Calculated properties

DFT-r2SCAN run on the bcc Mo(110) / 7.1 S atoms per nm² / bcc Mo(110) junction, listed from the bottom up, close-packed rows parallel (remark: an idealized interface) finished: mean Bader charge of the interlayer's S atoms = -1.02 e, shortest S-Mo distance = 2.37 Å
DFT-r2SCAN run on hcp Ru(0001)/12.3 S atoms per nm²/hcp Ru(0001) junction, written bottom/top, parallel close-packed rows (remark: an idealized interface) finished: mean Bader charge of the interlayer's S atoms = -0.45 e, shortest S-Ru distance = 2.24 Å